Computed values

1. Ba2ZrTiO6 in Fm-3m, No. 225: DFT-PBEsol energy relative to the P4/mmm phase -18.15 meV/atom
2. NaBiS2 (sodium bismuth sulfide) in Fdd2, No. 43: MACE-MPA-0 (machine-learned potential) energy relative to the P4/mmm phase -76.21 meV/atom